First-principles data

r2SCAN run on Bi1 Fe1 O4 [Cmmm, #65], neutral V(O) (4-fold site), simulation box of 24 atoms finished: N(E) within ~0.4 eV of EF = 0.098 states/eV per atom, near-EF spin polarization = 5.45 %, largest local spin magnetic moment μ_spin = 4.025 μ_B
PBEsol run on Al1 Cu2 Te4 Zn1 [Fmm2, #42] finished: N(E) within ~0.4 eV of EF = 0.430 states/eV per atom
HSE06 run on A15 Nb3Te, P(Te), 1 out of 8 finished: N(E) within ~0.4 eV of EF = 0.382 states/eV per atom
BEEF-vdW run on Pt4 Rh1 V5 [P4/mmm, #123], Zn(Pt) (site 1 of 2), doped with 25% zinc finished: N(E) within ~0.4 eV of EF = 0.939 states/eV per atom
r2SCAN run on Co2 V2 Zn1 [P4/mbm, #127] finished: N(E) within ~0.4 eV of EF = 0.722 states/eV per atom
r2SCAN run on Pt2 Sr1 Zn3 [P6/mmm, #191], neutral O(i), simulation box of 36 atoms finished: N(E) within ~0.4 eV of EF = 0.316 states/eV per atom
PBEsol+U run on delafossite PdCoO2, Rh(Pd), doped with 25% rhodium finished: N(E) within ~0.4 eV of EF = 0.337 states/eV per atom
MS-PBEl run on La2Ni3Au4 [Fmmm] finished: N(E) within ~0.4 eV of EF = 0.555 states/eV per atom
rVV10 run on Pt3 S4 Te2 [C2/m, #12], Sb(Te), 1 out of 6 finished: N(E) within ~0.4 eV of EF = 0.292 states/eV per atom
PBEsol run on orthorhombic YTiO3, Si(O) (4-fold site), 1 out of 24 finished: N(E) within ~0.4 eV of EF = 0.415 states/eV per atom, near-EF spin polarization = 34.83 %, net spin magnetization integrated over the cell = 3.99 μ_B, largest local spin magnetic moment μ_spin = 0.471 μ_B
r2SCAN run on RuRh4Pt7 [P-3m1], Cu substituting for Pt (site 1 of 4), 3.57% Cu finished: N(E) within ~0.4 eV of EF = 1.424 states/eV per atom
r2SCAN run on L12 LaSn3 [Pm-3m, #221] finished: N(E) within ~0.4 eV of EF = 0.512 states/eV per atom
HLE17 run on ZrReS4, sheet finished: N(E) within ~0.4 eV of EF = 0.481 states/eV per atom
LAK run on Au4 Sb1 Sr1 [F-43m, #216], neutral Sr(Sb), simulation box of 24 atoms finished: N(E) within ~0.4 eV of EF = 0.215 states/eV per atom
AM05 run on Hf1 W1 Zn4 [F-43m, #216] (remark: doubtful: the average over energy may be far from the value at the Fermi level itself, and can even change the other way) finished: N(E) within ~0.4 eV of EF = 0.643 states/eV per atom
r²SCAN+SOC run on Ba4La4Sb3As [Amm2] finished: N(E) within ~0.4 eV of EF = 0.987 states/eV per atom, ΔE_mix vs. I4/mmm BaLaSb and I4/mmm BaLaAs = 6.815 meV per atom
SG4 run on Au13 Cu2 [P-1, #2], Zn(Au) (site 6 of 7), 1 out of 26 finished: N(E) within ~0.4 eV of EF = 0.295 states/eV per atom
r2SCAN run on TaW2MoS8 [Cm], P substituting for S (site 1 of 8), 1 in 32 finished: N(E) within ~0.4 eV of EF = 0.303 states/eV per atom
LDA run on C1 Hf1 Zr1 [P3m1, #156], O(C), 1 out of 9 finished: N(E) within ~0.4 eV of EF = 0.827 states/eV per atom
HSE06 run on ordered Sn0.1Ge0.8Si0.1 [R3m, #160], Al(Ge) (site 4 of 8), 1 out of 24 finished: N(E) within ~0.4 eV of EF = 0.101 states/eV per atom
r2SCAN run on PtPd2Cu9 [P4/mmm], neutral Cu vacancy (site 4 of 4), 48-atom cell finished: N(E) within ~0.4 eV of EF = 0.385 states/eV per atom
PBEsol run on Si2 Sn2 Ti6 Zr1 [R3m, #160] finished: N(E) within ~0.4 eV of EF = 0.998 states/eV per atom, ΔE_mix vs. R-3m ZrTi6Sn4 and R-3m ZrTi6Si4 = 46.14 meV per atom
SCAN+rVV10 run on theta-Al2Cu, Li(Al), doped with 25% lithium finished: N(E) within ~0.4 eV of EF = 0.280 states/eV per atom
rev-vdW-DF2 run on Zr3S2Te4 [R3] finished: N(E) within ~0.4 eV of EF = 0.305 states/eV per atom
HSE03 run on Ti10Ge7 [P-31m], Mn substituting for Ti (site 2 of 3), 1 in 20 finished: N(E) within ~0.4 eV of EF = 0.497 states/eV per atom, near-EF spin polarization = 1.86 %, net spin magnetization integrated over the cell = 1.931 μ_B, largest local spin magnetic moment μ_spin = 3.968 μ_B
PBEsol run on Nb1 Pt2 [Immm, #71], Sb(Pt), 1 out of 18 finished: N(E) within ~0.4 eV of EF = 0.520 states/eV per atom
OFR2 run on Se4 Ti3 [P63/m, #176], N(Se) (6-fold site), doped with 6.25% nitrogen finished: N(E) within ~0.4 eV of EF = 0.610 states/eV per atom
PBEsol run on Co2 Fe4 Ni5 Pt5 [Amm2, #38], neutral Ni(Co) (next to 4 Fe and 8 Ni), simulation box of 32 atoms finished: N(E) within ~0.4 eV of EF = 0.904 states/eV per atom, near-EF spin polarization = -50.58 %, net spin magnetization integrated over the cell = 39.54 μ_B, largest local spin magnetic moment μ_spin = 3.022 μ_B
HSE06 run on Ca4 Pd3 Rh1 [P4/mmm, #123], neutral Rh(Pd) (site 1 of 3), simulation box of 32 atoms finished: N(E) within ~0.4 eV of EF = 0.317 states/eV per atom
PBEsol run on Ga1 Si1 Zr4 [I422, #97], Li(Ga), 1 out of 4 finished: N(E) within ~0.4 eV of EF = 0.902 states/eV per atom
PBEsol run on Ge2 Nb1 Ni1 [P4/nmm, #129] finished: N(E) within ~0.4 eV of EF = 0.604 states/eV per atom, near-EF spin polarization = -5.59 %, largest local spin magnetic moment μ_spin = 0.202 μ_B
r2SCAN run on In2 Mg3 Sn3 [P-1, #2], Ga(In), 1 out of 8 (remark: doubtful: it relaxed to a cell whose proportions differ from the given one's by over 8%) finished: N(E) within ~0.4 eV of EF = 0.368 states/eV per atom